## O vacancy with added H near the amorphous SiO$_{2}$/amorphous InGaZnO$_{4}$ interface (model 2), 0.5 Å into the amorphous SiO2 from interface 2
r2SCAN results
remark: one site in one model; not checked against measurements
energy gain on capture of a free H atom (positive if bound) without change of the charge state +1: 4.04 eV